Computed values

## CaIn2I8 (C2/m)
r2SCAN+rVV10 results
hull distance: 29 meV per atom
cohesion energy: 2.66 eV/atom
mass density: 4.49 g/cm³
SOC-corrected formation energy: -0.909 eV/atom

## KTlBaCl6 (P-31c)
r2SCAN+rVV10 results
hull distance: 69 meV per atom
cohesion energy: 3.38 eV/atom
mass density: 3.38 g/cm³
SOC-corrected formation energy: -1.881 eV/atom